First-principles data

We ran r2SCAN+rVV10 on the reaction NMe3 → C3H8N* + H* (by C-H scission; NMe3 = trimethylamine) on pristine Ru(0001) (1.01 nm² supercell) (remark: this method missed its lab check on barriers) and found that its activation barrier (from the adsorbed state) is 0.67 eV and its transition-state energy (relative to the separated reactants) is -0.87 eV.

We ran r2SCAN+rVV10 on single Cu atom on suspended h-BN monolayer with a tetravacancy centred on one N whose 6 edge atoms are substituted by O (transition-state structure for through-plane migration across the sheet) and found that its distance from the sheet's mid-plane is 0.00 Å, its Bader charge of Cu is 0.19 e, its Hirshfeld moment of Cu is 0.56 μB, its net spin moment is 1 μB, its shortest Cu-O distance is 2.56 Å and its shortest Cu-B distance is 2.94 Å.

We ran BEEF-vdW on rescaled rev-vdW-DF2 geometries on a substitutional I impurity at a lattice site 1.8 Å beneath the (100) surface of Rh (remark: the same calculation in rev-vdW-DF2 missed its lab check on pure metals; metastable, as the impurity lies over 1 eV lower away from the site) and found that its substitution energy (I taken from gaseous HI minus ½ H2, Rh returned to solid Rh) is 1.94 eV and its segregation energy (from the like site 3.7 Å deep, negative if this site is favored) is -0.29 eV.

We ran r2SCAN+rVV10//rev-vdW-DF2 on the surface reaction CH3NH_ads → CH2NH_ads + H_ads on single-crystal Mo(110) (remark: not checked against measurements) and found that its reaction energy (each species adsorbed separately) is -0.74 eV.